Simulation summary

Calculations on H loss from adsorbed (CH₃)₃CNH₂ to give CH₃C(CH₂)(CH₃)NH₂* and H* on Ir(111) after preadsorption of 1.9 C5H5 per nm² (1.61 nm² cell) with optB88-vdW//rev-vdW-DF2 (remark: the same calculation in rev-vdW-DF2 missed its lab check on clean surfaces' barriers; the layer has a lower arrangement that the search missed; the clean surface's cell may differ in width) yield a ΔETS relative to the clean surface (gas-phase reference for both) of 0.44 eV.
With RPBE//rev-vdW-DF2, we obtain for the reaction H2O* → OH* + H* on Ru(0001) precovered with 1.3 dmpd per nm² (1.59 nm² cell, dmpd: 2,4-dimethylpentadienyl) (remark: the clean surface's cell may differ in width) a ΔETS relative to the clean surface (gas-phase reference for both) of -0.05 eV.
Calculations on the elementary step HCOOH* ⟶ HCOO* + H* on a Rh(211) surface precovered with hexafluoroacetylacetonate at 1.7 nm⁻² (1.78 nm² cell, hfac: hexafluoroacetylacetonate) with optB88-vdW//rev-vdW-DF2 (remark: the same calculation in rev-vdW-DF2 missed its lab check on clean surfaces' barriers; the layer has a lower arrangement that the search missed; the search may have missed a lower arrangement of the layer; the clean surface's cell may differ in width) yield a ΔETS relative to the clean surface (gas-phase reference for both) of 0.02 eV.
With optB88-vdW//rev-vdW-DF2, we obtain for the reaction Mo(N(CH₃)₂)4* → Mo(N(CH₃)₂)3* + N(CH₃)₂* on Mo(110) precovered with 11.4 Si per nm² (1.75 nm² cell) (remark: the same calculation in rev-vdW-DF2 missed its lab check on clean surfaces' barriers; the surface itself rearranges; DFT didn't follow the whole path; it binds differently on the clean surface) a ΔETS relative to the clean surface (gas-phase reference for both) of 2.64 eV.
With optB88-vdW//rev-vdW-DF2, we obtain for the reaction SiCH3* → CH3* + Si* on Co/Si-terminated CoSi(100) precovered with 6.8 N per nm² (1.17 nm² cell) (remark: the same calculation in rev-vdW-DF2 missed its lab check on clean surfaces' barriers; the layer has a lower arrangement that the search missed; the surface itself rearranges; counts from the reactant's rearranged layer; may include a further rebuilding of the surface) a ΔETS relative to the clean surface (gas-phase reference for both) of 0.07 eV.
Calculations on SiH₃N(CH₃)₂* dissociation to N(CH₃)₂* and SiH₃* on Si-precovered, Si-terminated Mo₃Si(110) (8.9 added atoms/nm²) (1.35 nm² cell) with RPBE//rev-vdW-DF2 (remark: it binds differently on the clean surface) yield a ΔETS relative to the clean surface (gas-phase reference for both) of -0.13 eV.